## IrCoGa2 [P4/mmm], (110) surface, 4.2 Å film
r2SCAN+rVV10 results
electron work function: 4.89 eV

## YPtPdIn [F4̄3m], (1 1 0) slab, 11.8 Å film
HSEsol results
D(E) averaged from about 0.2 eV below to about 0.2 eV above EF: 0.450 states/eV per atom

## BaSrSeTe [R3m]
r2SCAN-L results
remark: doubtful: it includes the strain energy of another functional's geometry
E_form: -2.12 eV atom⁻¹

## PtCu3 [Pm-3m], Ta substituting for Cu, 1 in 24
optB86b-vdW results
D(E) averaged from about 0.4 eV below to about 0.4 eV above EF: 0.325 states/eV per atom

## Au₂Al [Pnma], (0 0 1) slab, 17.7 Å film
r2SCAN results
average nearest-neighbor distance ⟨dNN⟩: 2.638 Å
slab thickness between the outermost nuclei: 16.59 Å
min. internuclear distance: 2.591 Å

## Li₅AgCu [Imm2]
r2SCAN results
D(E) averaged from about 0.4 eV below to about 0.4 eV above EF: 0.339 states/eV per atom

## Ba3Lu2O6 [I4/mmm], (101) surface, 8.4 Å film
HSE06 results
computed minimum direct band gap: 3.901 eV

## RhPd₃ [Pm3̄m], neutral V_Rh defect, 32-atom cell, Rh-rich
MACE-MPA-0 (machine-learned potential) results
formation energy: 0.82 eV

## AgSbS₂ [Pnma], (1 0 0) slab, 6.2 Å film
r2SCAN results
γ_surf: 0.39 J/m2

## Sr₄PbS₅ [I4/mmm], (1 0 0) slab, 6.3 Å film
HSE06 results
electron affinity (EA): 3.40 eV

## KIrS2 [R-3m], neutral K vacancy, 28-atom cell, from the pure elements
PBEsol results
formation energy: 1.77 eV

## GeSiC [P1], neutral Si-on-Ge antisite (site 4 of 4), 48-atom cell
r2SCAN results
D(E) averaged from about 0.4 eV below to about 0.4 eV above EF: 0.138 states/eV per atom

## W₅Mo₃ [R32], (101̄0) slab, 10.2 Å film
r2SCAN results
γ_surf: 3.61 J/m2

## Cs₂CoS₂F [P3̄m1], neutral Co_S defect, 24-atom cell
r2SCAN results
remark: doubtful
net spin magnetic moment per cell: 5 μ_B
maximum site-projected spin moment: 1.557 μ_B

## Ca₃VN₃ [Cmcm], (0 0 1) slab, 7.5 Å film
HISS results
computed minimum direct band gap: 1.085 eV

## Lu2Cu2Co2As3P [C2]
r2SCAN results
average volume per atom: 15.3 A^3/atom

## ScCuSSe [C2/m]
PBEsol results
average volume per atom: 18.8 A^3/atom

## GdFe₅ [P6/mmm], neutral V_Fe defect (6-fold site), 36-atom cell, Fe-rich
HSE06 results
remark: doubtful: it includes the strain energy of another functional's geometry
formation energy: 0.76 eV

## BaCaAl₄O₈ [Pm]
SevenNet-0+D3(BJ) (machine-learned potential) results
bulk modulus B0: 133 GPa

## Rh₂Pt [I4/mmm], (1 0 0) slab, 4.1 Å film
PBEsol results
D(E) averaged from about 0.2 eV below to about 0.2 eV above EF: 2.183 states/eV per atom

## Sc₁₂Te₁₁BrS₁₂ [Imm2]
PBEsol results
D(E) averaged from about 0.4 eV below to about 0.4 eV above EF: 0.342 states/eV per atom

## RbCdIrCl6 [P312], (11-20) surface, 6.5 Å film
r2SCAN+rVV10 results
γ_surf: 0.44 J/m2

## Ti₈FeCo₇ [Cmmm], middle pair
r2SCAN+rVV10 results
D(E) averaged from about 0.4 eV below to about 0.4 eV above EF: 0.571 states/eV per atom
spin polarisation in the vicinity of the Fermi level: 61.11 %
net spin magnetic moment per cell: 12.38 μ_B
maximum site-projected spin moment: 1.429 μ_B

## Ge [P43212]
r2SCAN0 results
computed maximum gap around the Fermi energy: 1.526 eV
computed HOMO-LUMO energy gap ΔEHL: 1.526 eV